Calculated properties

Task: estimate the r²SCAN result for Sc6MnNi [Pnma].
Answer: largest atomic magnetic moment 3.63 μ_B, μ_0M_s 0.00 T, magnitude of the spin polarization at the Fermi level 0.00 % and energy advantage of parallel spin alignment over the best alternative arrangement -15 meV per magnetic atom

Q: What does r²SCAN give for C1 Fe1 Tb1 [P4₂/mmc] (remark: 4f moments left out)?
A: The largest atomic magnetic moment is 2.02 μ_B, the μ_0M_s is 0.00 T, the magnitude of the spin polarization at the Fermi level is 0.00 % and the energy advantage of parallel spin alignment over the best alternative arrangement is -189.4 meV per magnetic atom.

Q: What does r²SCAN give for Mg1 N4 Nb2 [P3] (remark: the magnetic order is undecided)?
A: The largest atomic magnetic moment is 0.06 μ_B, the μ_0M_s is 0.01 T and the magnitude of the spin polarization at the Fermi level is 17 %.

Task: estimate the HSE06+D3 result for Cl6 Co1 Th1 [C2/c] (remark: the magnetic order is undecided).
Answer: largest atomic magnetic moment 2.67 μ_B, μ_0M_s 0.18 T and energy advantage of parallel spin alignment over the best alternative arrangement 0.0 meV per magnetic atom

Task: estimate the r²SCAN result for Ga1 Ge1 Lu1 Mn2 [I4mm].
Answer: largest atomic magnetic moment 3.49 μ_B, μ_0M_s 0.00 T, magnitude of the spin polarization at the Fermi level 0.00 % and energy advantage of parallel spin alignment over the best alternative arrangement -109 meV per magnetic atom

Q: What does r²SCAN+rVV10 give for As3 Sc1 W1 [Cm] (remark: the magnetic order is undecided)?
A: The largest atomic magnetic moment is 0.09 μ_B, the μ_0M_s is 0.00 T and the magnitude of the spin polarization at the Fermi level is 3 %.

Q: What does r²SCAN+U+rVV10 give for Cl6 Cs1 Mn4 N1 [F-43m]?
A: The largest atomic magnetic moment is 3.89 μ_B, the μ_0M_s is 0.00 T and the energy advantage of parallel spin alignment over the best alternative arrangement is -133 meV per magnetic atom.

Q: What does r²SCAN give for Fe1 Mn3 Nb12 [Fm-3]?
A: The largest atomic magnetic moment is 3.49 μ_B, the μ_0M_s is 0.34 T, the magnitude of the spin polarization at the Fermi level is 4 % and the energy advantage of parallel spin alignment over the best alternative arrangement is 25 meV per magnetic atom.

Q: What does r²SCAN give for In1 Mo3 N5 [P4/mmm]?
A: The largest atomic magnetic moment is 0.61 μ_B, the μ_0M_s is 0.00 T, the magnitude of the spin polarization at the Fermi level is 0.00 % and the energy advantage of parallel spin alignment over the best alternative arrangement is -34 meV per magnetic atom.

Task: estimate the r²SCAN result for Al10 Co3 Fe7 [P2/m] (remark: the magnetic order is undecided).
Answer: largest atomic magnetic moment 2.25 μ_B and energy advantage of parallel spin alignment over the best alternative arrangement -9 meV per magnetic atom

Task: estimate the r²SCAN+U result for Li7 Mn20 O40 [P1].
Answer: largest atomic magnetic moment 3.25 μ_B, μ_0M_s 0.00 T and energy advantage of parallel spin alignment over the best alternative arrangement -5 meV per magnetic atom

Q: What does r²SCAN+rVV10 give for Be2 Mn1 Sb1 [P3m1]?
A: The largest atomic magnetic moment is 3.42 μ_B, the μ_0M_s is 0.00 T, the magnitude of the spin polarization at the Fermi level is 0.00 % and the energy advantage of parallel spin alignment over the best alternative arrangement is -39 meV per magnetic atom.

Q: What does r²SCAN give for MnHf2TaN5 [P-1]?
A: The largest atomic magnetic moment is 3.70 μ_B, the μ_0M_s is 0.00 T and the energy advantage of parallel spin alignment over the best alternative arrangement is -163 meV per magnetic atom.

Task: estimate the r²SCAN result for B1 Co2 Ni4 [Pbcm].
Answer: largest atomic magnetic moment 2.06 μ_B, μ_0M_s 0.00 T, magnitude of the spin polarization at the Fermi level 0.00 % and energy advantage of parallel spin alignment over the best alternative arrangement -10 meV per magnetic atom

Q: What does HSE give for CoF3 [C2/c]?
A: The largest atomic magnetic moment is 3.17 μ_B, the μ_0M_s is 0.00 T and the energy advantage of parallel spin alignment over the best alternative arrangement is -138 meV per magnetic atom.
In experiments on CoF3 (rhombohedral VF3 type, R-3c), the ordered moment is 4.4 μB (for Co, neutron diffraction).

Q: What does r²SCAN give for Ca4 O2 Si1 [P4mm] (remark: the magnetic order is undecided)?
A: The largest atomic magnetic moment is 0.21 μ_B, the μ_0M_s is 0.01 T and the magnitude of the spin polarization at the Fermi level is 22 %.

Q: What does r²SCAN give for Ba4 Co1 Fe1 N4 [Pnma]?
A: The largest atomic magnetic moment is 1.60 μ_B, the μ_0M_s is 0.00 T and the energy advantage of parallel spin alignment over the best alternative arrangement is -180 meV per magnetic atom.

Task: estimate the r²SCAN result for Fe2 Nb1 Rh3 [P-62m].
Answer: largest atomic magnetic moment 2.93 μ_B, μ_0M_s 0.00 T, magnitude of the spin polarization at the Fermi level 0.00 % and energy advantage of parallel spin alignment over the best alternative arrangement -12 meV per magnetic atom

Task: estimate the HSE result for Ir1 O5 Sr2 [P2₁/c].
Answer: largest atomic magnetic moment 1.12 μ_B, μ_0M_s 0.00 T and energy advantage of parallel spin alignment over the best alternative arrangement -12 meV per magnetic atom

Task: estimate the r²SCAN+U result for NiAs-type MnO [P63/mmc].
Answer: largest atomic magnetic moment 4.23 μ_B, μ_0M_s 0.00 T and energy advantage of parallel spin alignment over the best alternative arrangement -129.5 meV per magnetic atom
Measurements on MnO (Fm-3m) find an ordered moment of 4.79 μB (for Mn).

Task: estimate the r²SCAN+rVV10 result for S5 V2 Zr1 [C2].
Answer: largest atomic magnetic moment 1.93 μ_B, μ_0M_s 0.00 T and energy advantage of parallel spin alignment over the best alternative arrangement -16 meV per magnetic atom

Q: What does r²SCAN give for Al5 Mn8 V11 [P4/nmm]?
A: The largest atomic magnetic moment is 3.11 μ_B, the μ_0M_s is 0.43 T and the magnitude of the spin polarization at the Fermi level is 30 %.

Q: What does r²SCAN+U give for CoI2O9 [P-3c1]?
A: The largest atomic magnetic moment is 0.98 μ_B, the μ_0M_s is 0.00 T and the energy advantage of parallel spin alignment over the best alternative arrangement is -4 meV per magnetic atom.

Q: What does r²SCAN give for O6 Sc1 Si2 [I4/mcm] (remark: the magnetic order is undecided)?
A: The largest atomic magnetic moment is 0.40 μ_B, the μ_0M_s is 0.13 T and the energy advantage of parallel spin alignment over the best alternative arrangement is 0.0 meV per magnetic atom.

Q: What does r²SCAN give for Ba10 Ni5 O17 [Immm] (remark: the magnetic order is undecided)?
A: The largest atomic magnetic moment is 1.03 μ_B, the μ_0M_s is 0.03 T and the magnitude of the spin polarization at the Fermi level is 12 %.

Task: estimate the HSE result for Mn13 O24 P2 [I4₁22].
Answer: largest atomic magnetic moment 4.31 μ_B, μ_0M_s 1.50 T and energy advantage of parallel spin alignment over the best alternative arrangement 10 meV per magnetic atom

Task: estimate the r²SCAN+rVV10 result for Ag1 In1 Mn2 Te4 [I-42m].
Answer: largest atomic magnetic moment 4.32 μ_B, μ_0M_s 0.00 T and energy advantage of parallel spin alignment over the best alternative arrangement -67 meV per magnetic atom

Task: estimate the r²SCAN+rVV10 result for Li1 Te4 V3 [P6₃/mmc].
Answer: largest atomic magnetic moment 2.36 μ_B, μ_0M_s 0.00 T, magnitude of the spin polarization at the Fermi level 0.00 % and energy advantage of parallel spin alignment over the best alternative arrangement -47 meV per magnetic atom

Task: estimate the r²SCAN+rVV10 result for Nb1 Ru1 Te6 W1 [P-62c] (remark: the magnetic order is undecided).
Answer: largest atomic magnetic moment 0.47 μ_B, μ_0M_s 0.00 T, magnitude of the spin polarization at the Fermi level 0.00 % and energy advantage of parallel spin alignment over the best alternative arrangement -2 meV per magnetic atom

Q: What does r²SCAN+rVV10 give for F8 Ge1 Ir1 [Cc] (remark: the magnetic order is undecided)?
A: The largest atomic magnetic moment is 0.45 μ_B, the μ_0M_s is 0.00 T and the energy advantage of parallel spin alignment over the best alternative arrangement is -1 meV per magnetic atom.

Task: estimate the r²SCAN result for Ge5 Mn1 Ni2 Y2 [Ibam].
Answer: largest atomic magnetic moment 3.12 μ_B, μ_0M_s 0.00 T, magnitude of the spin polarization at the Fermi level 0.00 % and energy advantage of parallel spin alignment over the best alternative arrangement -8 meV per magnetic atom

Q: What does r²SCAN give for O6 Ru2 Zr1 [Pnnm]?
A: The largest atomic magnetic moment is 0.98 μ_B, the μ_0M_s is 0.00 T and the energy advantage of parallel spin alignment over the best alternative arrangement is -119 meV per magnetic atom.